AsH3 on am-SiO2 with a surface Si-CH3 concentration of 4.1×10¹⁴ cm⁻², coverage 0.69 per nm², intact by ωB97M-V//r2SCAN+rVV10 (remark: not checked against measurements; one small patch, and a learned potential made the glass) -> adsorption energy (negative if bound) -0.33 eV